## Ba2FeS3 in Pnma
r2SCAN+rVV10 results
elastic constant C11: 94.5 GPa
elastic constant C12: 23.4 GPa
elastic constant C13: 34.1 GPa
elastic constant C22: 83.5 GPa
elastic constant C23: 38.4 GPa
elastic constant C33: 86.0 GPa